Simulation summary

When Sc4N2Se3 (C2/m) is calculated with r2SCAN meta-GGA, the polaron-renormalized electron effective mass is 1.3 m_e.
We ran HSE06 hybrid DFT on monoclinic BiK3Tb2Te6 (C2/m) (remark: 4f levels left out) and found that its calculated band gap including spin-orbit coupling is 1.93 eV and its calculated lowest direct bandgap including spin-orbit interaction is 1.95 eV.
We ran r2SCAN meta-GGA on rhombohedral InMg2O6Ta (R3) and found that its root-mean-square displacement of oxygen along the c axis at 298 K is 0.075 Å and its root mean square atomic displacement (O, ⊥ c, 298 K) is 0.071 Å.
We ran r2SCAN meta-GGA on iridium-193 Mössbauer spectra of monoclinic IrO6Sr2Zr (P21/c) and found that its nuclear quadrupole splitting of Ir is -0.31 mm/s, its Vzz(Ir) is -1.77 ×10²¹ V/m² and its electric field gradient asymmetry η at the iridium nucleus is 0.93.
We ran r2SCAN+U on gamma-HMnO2 and found that its 1D u_rms(Mn) at 298 K is 0.067 Å, its 1D u_rms(O) at 298 K is 0.076 Å and its 1D u_rms(H) at 298 K is 0.128 Å.
We ran r2SCAN + SOC on tetragonal Co2N2Ra (I4/mcm) and found that its magnetic anisotropy constant K is 0.18 MJ/m³ and its magnetocrystalline anisotropy (MCA) is 0.048 meV per magnetic atom.
When the 197Au Mössbauer spectrum of AuSn3P2 (I4/mmm) is calculated with r2SCAN meta-GGA, the nuclear quadrupole splitting of Au is -0.81 mm/s, the Vzz(Au) is -7.61 ×10²¹ V/m² and the electric field gradient asymmetry η at the gold nucleus is 0.00.
We ran r2SCAN meta-GGA on gold-197 Mössbauer spectra of tetragonal AuLaMg2Pt (I4mm) and found that its nuclear quadrupole splitting of Au is -2.57 mm/s, its Vzz(Au) is -24.2 ×10²¹ V/m² and its electric field gradient asymmetry η at the gold nucleus is 0.00.
We ran r2SCAN+rVV10 on P-AuBr and found that its Vzz(Au) is -23.8 ×10²¹ V/m², its electric field gradient asymmetry η at the gold nucleus is 0.44, its magnitude of the Au quadrupole coupling constant is 315 MHz and its highest-frequency Au NQR line is 163 MHz.
When iridium-193 Mössbauer spectra of orthorhombic IrYZr (Pnma) is calculated with r2SCAN meta-GGA, the nuclear quadrupole splitting of Ir is 4.25 mm/s, the Vzz(Ir) is 26.7 ×10²¹ V/m² and the electric field gradient asymmetry η at the iridium nucleus is 0.45.
We ran r2SCAN shifted to the HSE06 gap on monoclinic LaO6Se2 (P21/c) and found that its refractive index n (λ = 589 nm) is 1.51.
When gold-197 Mössbauer spectra of orthorhombic AuBaSb2 (Cmcm) is calculated with r2SCAN+rVV10, the nuclear quadrupole splitting of Au is 0.69 mm/s, the Vzz(Au) is 6.50 ×10²¹ V/m² and the electric field gradient asymmetry η at the gold nucleus is 0.17.